DFT results

## Y2LuGaN in P4/mmm
r²SCAN results
DOS within ~0.2 eV of EF: 0.375 states/eV per atom
direction-averaged Drude plasma frequency: 3.320 eV
ab-plane unscreened plasma frequency: 3.347 eV
c-axis Drude plasma frequency: 3.264 eV
product of resistivity and electron mean free path, averaged over directions: 21.82 10⁻¹⁶ Ω m²
resistivity–mean free path product in the basal plane: 21.48 10⁻¹⁶ Ω m²

## rocksalt titanium nitride, (111) biaxial strain, ε = +1.2%
HISS results
DOS within ~0.2 eV of EF: 0.314 states/eV per atom
Fermi velocity averaged over the Fermi surface: 9.467 10⁵ m/s
strain energy: 5.616 meV/atom
average in-plane normal stress (+ tensile, − compressive): 7.801 GPa

## CNb₂Pb in P6₃/mmc
HSE06 results
DOS within ~0.2 eV of EF: 0.327 states/eV per atom
GH: 77.10 GPa
Young's modulus (Voigt–Reuss–Hill average): 200.1 GPa
elastic stiffness coefficient c11: 262.4 GPa
elastic stiffness coefficient c12: 96.55 GPa
elastic stiffness coefficient c13: 131.2 GPa

## InMgRh₂ in P4/mmm
HSE06 results
DOS within ~0.2 eV of EF: 0.276 states/eV per atom
Fermi velocity averaged over the Fermi surface: 7.336 10⁵ m/s
GH: 81.97 GPa
Young's modulus (Voigt–Reuss–Hill average): 208.9 GPa
elastic stiffness coefficient c11: 270.9 GPa
elastic stiffness coefficient c12: 77.04 GPa

## HfZrRu2Sb2 in P-4m2, +2.4% uniaxial strain along [110]
PBEsol results
DOS within ~0.2 eV of EF: 1.312 states/eV per atom
strain energy: 5.328 meV/atom
uniaxial normal stress (compression negative): 3.469 GPa

## Ag₂Au₃In in P6̄m2
LDA results
DOS within ~0.2 eV of EF: 0.266 states/eV per atom

## Al₅AsN₂P₂ in R3m, uniaxially strained by -3% along [11̄00], zero transverse strain
LDA results
DOS within ~0.2 eV of EF: 0.075 states/eV per atom

## CaLaAgCu in F-43m
r2SCAN-L results
DOS within ~0.2 eV of EF: 0.780 states/eV per atom
Fermi velocity averaged over the Fermi surface: 4.125 10⁵ m/s

## B₂Ga₂P₅Sb in Cm, in the Ga₂AlB₂P₅ lattice
r²SCAN results
DOS within ~0.2 eV of EF: 0.231 states/eV per atom

## magnesium silicide (Mg₂Si) in P4/nmm
vdW-DF3-opt2 results
DOS within ~0.2 eV of EF: 0.291 states/eV per atom

## Ag₂InSn in Amm2
optB86b-vdW results
DOS within ~0.2 eV of EF: 0.326 states/eV per atom
Fermi velocity averaged over the Fermi surface: 9.744 10⁵ m/s

## CeLiGe in P63/mmc
HSE06 results
remark: doubtful: the run may have ended in a false, metastable or unconverged electronic or spin state
DOS within ~0.2 eV of EF: 0.494 states/eV per atom
spin polarization around the Fermi energy: 85.90 %
maximum atom-resolved spin moment: 0.894 Bohr magnetons